DFT results

Calculations on monoclinic intermetallic RhCo3 in P21/m (-4.5% biaxial strain in the (100) plane) with SevenNet-l3i5 (machine-learned potential) yield a strain energy per atom of 30.03 meV atom⁻¹ and a ⟨σ∥⟩ (tension positive) of -8.709 GPa.
Calculations on trigonal ordered Cd0.5Zn0.5S in P3m1 (-1.2% biaxial strain in the (0001) plane) with AM05 yield an average volume per atom of 21.7 Å³ per atom.
Calculations on monoclinic Sc2Ga2Al3N7 (scandium gallium aluminum nitride) in Cm with DFT-PBEsol yield a calculated E_gap of 2.00 eV.
With GLLB-SC, we obtain for trigonal Y3GaN4 (yttrium gallium nitride) in P3m1 (at 8 GPa) a calculated minimum direct band gap of 1.857 eV.
With GFN1-xTB (tight binding), we obtain for Ge5C7 in P3m1 an elastic stiffness coefficient c44 of 12.90 GPa and a Poisson's ratio (Voigt–Reuss–Hill average) of 0.289.
Calculations on monoclinic N8PbSi5 in Pm with PET-OMAD-S+D3(BJ) (machine-learned potential) yield an average volume per atom of 11.2 Å³ per atom.
With SCAN, we obtain for AgTe in F-43m (remark: doubtful: it includes the strain energy of another functional's geometry) a structural energy difference relative to the Pnma form of 136.9 meV atom⁻¹.
With DFT-PBE, we obtain for monoclinic Cs3Bi7Se12 (cesium bismuth selenide) in Cm (+2% uniaxial strain along [100], other dimensions held) an electron effective mass of 0.21 mₑ.